Simulation summary

When Mg2Mn3Se3S2 (I4/mmm) is calculated with DFT-r2SCAN, the mean electron mass is 1.53 electron masses.
We ran DFT-r2SCAN on Ru3Be (P4/mmm) and found that its net moment is 0.00 μB per atom.
When calcium yttrium aluminate (I4mm) is calculated with DFT-HSE06, the theoretical band gap is 5.14 eV.
When RhZn2 (P4/mmm) is calculated with the learned potential PET-MAD, the height above the crystal of the lowest other structure found, in a learned potential at its own relaxed structures is -75 meV per atom.
When BaGe2F (P4/nmm) (wavelength: 633, thickness: 10) is calculated with DFT-PBEsol, the least plasma energy over polarisations is 0.33 eV, the reflectance at 633 nm is 28 %, the plasmonic quality −ε1/ε2 at 633 nm is 0.00, the lightness L* is 64, the redness a* is -2 and the yellowness b* is -12.
When chalcopyrite silver gallium disulfide is calculated with an independent-particle absorption spectrum (r2SCAN+rVV10, shifted to HSE06's gap), the birefringence at 589 nm is 0.042, the refractive index at 589 nm is 2.61 and the theoretical height of the onset of absorption above the band gap is 0.13 eV. In the lab, AgGaS2 (I-42d) shows a size of the birefringence of 0.053 (single crystal, negative (ne < no)) and a refractive index of 2.4 (chalcopyrite, mid-infrared).
When CeCd2O2F4 (P-3m1) is calculated with r2SCAN+rVV10, the density is 6.37 g/cm³ and the cohesive energy is 4.61 eV/atom.
We ran r2SCAN, from the Fermi surface on NiAs-type ScTe (P63/mmc) and found that its mean plasma frequency is 3.09 eV.